First-principles data

[r²SCAN on PBEsol geometries] RuAl in Pm-3m, randomly placed Cu atoms on Ru sites, 2.8 per 100 lattice sites, or 6% of the Ru sites: rough share of the projected density of states at the Fermi level (on Ru) = 99 %, rough share of the projected density of states at the Fermi level (on Al) = 0.0 %, rough share of the projected density of states at the Fermi level (on Cu) = 1 %
[r²SCAN on PBEsol geometries] Al5Mo in #167, chemical (antisite) disorder, LRO parameter -0.01, ordered = 1, random = 0 (remark: a cell changed shape, which a film might not allow): rough share of the projected density of states at the Fermi level (on Al) = 26 %, rough share of the projected density of states at the Fermi level (on Mo) = 74 %
[r²SCAN on PBEsol geometries] Al in Fm-3m, randomly placed interstitial H atoms, 12.0 per 100 lattice sites: rough share of the projected density of states at the Fermi level (on Al) = 98 %, rough share of the projected density of states at the Fermi level (on H) = 2 %
[r²SCAN on PBEsol geometries] MoSi2 in I4/mmm, randomly placed interstitial H atoms, 3.2 per 100 lattice sites: rough share of the projected density of states at the Fermi level (on Mo) = 81 %, rough share of the projected density of states at the Fermi level (on Si) = 19 %, rough share of the projected density of states at the Fermi level (on H) = 0.0 %
[r²SCAN on PBEsol geometries] TaSi2 in #180, Si randomly substituted for Ta, concentration 17% on the tantalum sublattice, 5.8 per 100 sites overall (remark: many defects may have changed form on relaxing): rough share of the projected density of states at the Fermi level (on Ta) = 71 %, rough share of the projected density of states at the Fermi level (on Si) = 29 %
[r²SCAN on PBEsol geometries] Ta2N in #164, Mo randomly substituted for Ta, concentration 5% on the tantalum sublattice, 3.0 per 100 sites overall: rough share of the projected density of states at the Fermi level (on Ta) = 87 %, rough share of the projected density of states at the Fermi level (on N) = 5 %, rough share of the projected density of states at the Fermi level (on Mo) = 8 %
[r²SCAN on PBEsol geometries] Ti in #194, randomly located nitrogen interstitial defects (N_i), 6.2 for every 100 atomic sites of the perfect crystal: rough share of the projected density of states at the Fermi level (on Ti) = 100 %, rough share of the projected density of states at the Fermi level (on N) = 0.0 %
[r²SCAN on PBEsol geometries] Ru2Al3 in #139, chemical (antisite) disorder, LRO parameter 0.75, ordered = 1, random = 0 (remark: run without spin, though such a defect may be magnetic): rough share of the projected density of states at the Fermi level (on Al) = 5 %, rough share of the projected density of states at the Fermi level (on Ru) = 95 %